Computed values

[PBEsol] Cd1 Hg4 S5 in No. 44: E_form = -0.3 eV atom⁻¹
[PBEsol] S2 Sn1 Te2 Zr1, two-dimensional crystal, strained -0.75% along both in-plane axes: density of states within about 0.2 eV of the Fermi energy = 0.280 states/eV per atom
[r2SCAN] antifluorite Li2Te, pressure: 4 GPa: lowest zone-centre optic mode frequency (negative when imaginary) = 308.4 1/cm, ⟨ε∞⟩ = 4.734, polarization-averaged long-wavelength refractive index = 2.176, birefringence (ne − no) = 0.000
[PET-OMat-S (machine-learned potential)] ThGeSe in I4/mmm, +2.4% uniaxial strain along [100], other dimensions held: energy difference ΔE with respect to the unstrained lattice = 6.863 meV atom⁻¹, axial stress under uniaxial loading (tensile positive) = 3.664 GPa
[PBE+D3(BJ)] Hf3 S5 Se1 in No. 156: E_form = -1.6 eV atom⁻¹
[LDA] Cl3 I1 Li1 Na3 in No. 160, biaxially strained by +1% in the (0001) plane: energy difference ΔE with respect to the unstrained lattice = 0.659 meV atom⁻¹, average in-plane stress (tensile positive) = 0.473 GPa
[r2SCAN] Hf1 Si1 Ta1 in No. 153: atomic volume = 18 Å3/atom
[PET-OMat-S (machine-learned potential)] IrCu2 in I4/mmm: compression modulus = 197 GPa